{"compound": "overall reaction WCl6(g) + 6 HI(g) → W(s) + 3 I2(g) + 6 HCl(g)", "method": "rev-vdW-DF2", "remark": "this method missed its lab check, putting depositions too far uphill", "ΔE_elec of reaction [eV]": 1.32, "reaction free energy at 200 °C with each gas at 1 bar [eV]": 0.12, "reaction free energy at 300 °C with each gas at 1 bar [eV]": -0.16, "reaction free energy at 400 °C with each gas at 1 bar [eV]": -0.42}
{"compound": "reaction Ru(acac)2(CO)2(g) + 2 SiH4(g) → Ru(s) + 2 SiH3OC(CH3)(CHC(CH3)(O))(g) + CHCOH(g) + 1/2 O2(g)", "system": "acac: acetylacetonate", "method": "rev-vdW-DF2", "remark": "this method missed its lab check, putting depositions too far uphill", "ΔE_elec of reaction [eV]": 3.81, "reaction free energy at 200 °C with each gas at 1 bar [eV]": 3.27, "reaction free energy at 300 °C with each gas at 1 bar [eV]": 3.14, "reaction free energy at 400 °C with each gas at 1 bar [eV]": 3.00}
{"compound": "reaction Co(iPr-amd)2(g) + 4 SiH2I2(g) → CoSi2(s) + 2 SiI4(g) + 4 CH3CCH(g) + 2 CH3CN(g) + 10 H2(g) + N2(g)", "system": "iPr-amd: N,N'-diisopropylacetamidinate", "method": "r2SCAN+rVV10//rev-vdW-DF2", "remark": "this method missed its lab check, putting depositions too far uphill", "ΔE_elec of reaction [eV]": 12.80, "reaction free energy at 200 °C with each gas at 1 bar [eV]": 1.48, "reaction free energy at 300 °C with each gas at 1 bar [eV]": -0.45, "reaction free energy at 400 °C with each gas at 1 bar [eV]": -2.40}